| Crystal | Case | Theory | Remark | Result |
|---|---|---|---|---|
| clean Mo(110) | reaction MoCl5 → MoCl4* + Cl* at a full inhibitor layer of C6H6 (bound by C6H6 → C6H5* + ½ H2; 2.6 per nm²), A = 1.54 nm², P = 10 Pa | transition-state theory on optB88-vdW//r2SCAN+rVV10 | not checked against measurements; an upper limit; the inhibitors move aside, over an unknown barrier; with estimated vibrations | log10 of the reaction probability per collision (400 °C) 0.0 |
| amorphous Al2O3 surface bearing 7.2 OH groups per nm² | reaction [C4H12NSi]* + Mo(PhEt)2 → [C4H12NSi]Mo(PhEt)* + PhEt (Mo(PhEt)2 = bis(ethylbenzene)molybdenum) at a full inhibitor layer of bis(dimethylamino)dimethylsilane (bound by SiMe2(NMe2)2 + H* → SiC4H12N* + C2H7N; 1.8 per nm²), A = 1.11 nm², P = 10 Pa | transition-state theory on rev-vdW-DF2//r2SCAN+rVV10 | not checked against measurements; from a constrained structure, not a true saddle; one patch of a glass that a learned potential made; the slab has a lower form; with estimated vibrations | log10 of the reaction probability per collision (250 °C) -22.2 |
| gas-phase reaction MoOF4 + C6H5OH → MoO(OC6H5)F3 + HF | second reactant: a molecular model of a phenolic hydroxyl; surface modeled: an oxidised carbon mask, or a resist | transition-state theory with Eckart tunneling on ωB97M-V//ωB97X-D3(BJ) | not checked against measurements | log10 of the reaction probability per collision (100 °C, high-pressure limit) -8.4; log10 of the reaction probability per collision (200 °C, high-pressure limit) -7.9; log10 of the reaction probability per collision (300 °C, high-pressure limit) -7.6; log10 of the reaction probability per collision (400 °C, high-pressure limit) -7.3 |
| protonolysis reaction SiH(CH3)3(g) + HCOOH(g) → Si(CH3)3(OCHO)(g) + H2(g) | - | transition-state theory with Eckart tunneling on ωB97M-V//ωB97X-D3(BJ) | this method missed its lab check on rates | log10 of the reaction probability per collision (100 °C, high-pressure limit) -21.3; log10 of the reaction probability per collision (200 °C, high-pressure limit) -17.9; log10 of the reaction probability per collision (300 °C, high-pressure limit) -15.7; log10 of the reaction probability per collision (400 °C, high-pressure limit) -14.1 |
| wurtzite-type CoO(0001) surface with a bridging OH coverage of 5.7 nm⁻² (model of the native oxide of Co) | reaction BuPO3H2 → O2P(OH)Bu* + H* (by O-H scission; BuPO3H2 = butylphosphonic acid), A = 1.40 nm², P = 10 Pa | transition-state theory on HSE06-D3(BJ)//r2SCAN+rVV10 | r2SCAN+rVV10 missed its lab check on sticking probabilities; an upper limit; no saddle was found | log10 of the reaction probability per collision (250 °C) 0.0 |
| TiN(100) (clean surface) | reaction Mo(NtBu)2(NMe2)2 → Mo(NtBu)2(NMe2)* + NMe2* (Mo(NtBu)2(NMe2)2 = bis(tert-butylimido)bis(dimethylamido)molybdenum) at a full inhibitor layer of acetylacetone (enol) (bound by Hacac → C5H7O2* + ½ H2; 3.4 per nm²), A = 1.78 nm², P = 10 Pa | transition-state theory on optB88-vdW//r2SCAN+rVV10 | not checked against measurements; from a constrained structure, not a true saddle; with estimated vibrations | log10 of the reaction probability per collision (250 °C) -42.8 |
| gas-phase abstraction Ru(PhEt)(chd) + OH → Ru(cyclo[C(CHCH3)CHCHCHCHCH])(chd) + H2O | PhEt: ethylbenzene, chd: 1,3-cyclohexadiene | transition-state theory with Eckart tunneling on ωB97M-V//ωB97X-D3(BJ) | not checked against measurements; in ωB97M-V at 300 °C it's limited by collisions, so only an upper bound; overstated, as the saddle lies below the reactants; a second search found a slower path, over a saddle | log10 of the reaction probability per collision (100 °C, high-pressure limit) 0.0; log10 of the reaction probability per collision (200 °C, high-pressure limit) 0.0; log10 of the reaction probability per collision (300 °C, high-pressure limit) -0.2; log10 of the reaction probability per collision (400 °C, high-pressure limit) -0.5 |
| a-Si3N4 with an areal density of 4.3 per nm² for NH2 and 4.3 per nm² for NH | reaction [C5H7O2]* + Hf(OtBu)4 → OtBu* + [C5H7O2]Hf(OtBu)3 (Hf(OtBu)4 = tetrakis(tert-butoxo)hafnium) at a full inhibitor layer of acetylacetone (enol) (bound by Hacac + NH2* → C5H7O2* + NH3; 3.4 per nm²), A = 1.16 nm², P = 10 Pa | transition-state theory on rev-vdW-DF2//r2SCAN+rVV10 | not checked against measurements; from a constrained structure, not a true saddle; its edge-sharing tetrahedra may be unusually reactive; one patch of a glass that a learned potential made; the slab has a lower form; with estimated vibrations | log10 of the reaction probability per collision (250 °C) -73.4 |
| the gas-phase protolysis MoCl4 + HI → MoCl3I + HCl | - | transition-state theory with Eckart tunneling on ωB97M-V//ωB97X-D3(BJ) | this method missed its lab check on rates | log10 of the reaction probability per collision (100 °C, high-pressure limit) -11.7; log10 of the reaction probability per collision (200 °C, high-pressure limit) -9.9; log10 of the reaction probability per collision (300 °C, high-pressure limit) -8.7; log10 of the reaction probability per collision (400 °C, high-pressure limit) -7.8 |
| protonolysis reaction Ga(C2H5)3(g) + CH3OH(g) → Ga(C2H5)2(CH3O)(g) + C2H6(g) | - | transition-state theory with Eckart tunneling on ωB97M-V//ωB97X-D3(BJ) | this method missed its lab check on rates | log10 of the reaction probability per collision (100 °C, high-pressure limit) -9.6; log10 of the reaction probability per collision (200 °C, high-pressure limit) -8.8; log10 of the reaction probability per collision (300 °C, high-pressure limit) -8.2; log10 of the reaction probability per collision (400 °C, high-pressure limit) -7.7 |
| the gas-phase reaction CH3CH2SH + Si(NH2)(OSiH3)3 → NH3 + Si(OSiH3)3(SCH2CH3) | second reactant: a molecular model of an amino group on oxide; surface modeled: silicon oxynitride | transition-state theory with Eckart tunneling on ωB97M-V//ωB97X-D3(BJ) | not checked against measurements | log10 of the reaction probability per collision (100 °C, high-pressure limit) -22.3; log10 of the reaction probability per collision (200 °C, high-pressure limit) -19.3; log10 of the reaction probability per collision (300 °C, high-pressure limit) -17.3; log10 of the reaction probability per collision (400 °C, high-pressure limit) -15.9 |
| the gas-phase oxidative addition Rh(EtCp)(CO) + NH3 → RhH(EtCp)(NH2)(CO) | - | transition-state theory with Eckart tunneling on ωB97M-V//ωB97X-D3(BJ) | this method missed its lab check on rates; may be far slower at low pressure; the pair may be trapped as a complex | log10 of the reaction probability per collision (100 °C, high-pressure limit) -5.9; log10 of the reaction probability per collision (200 °C, high-pressure limit) -5.8; log10 of the reaction probability per collision (300 °C, high-pressure limit) -5.6; log10 of the reaction probability per collision (400 °C, high-pressure limit) -5.5 |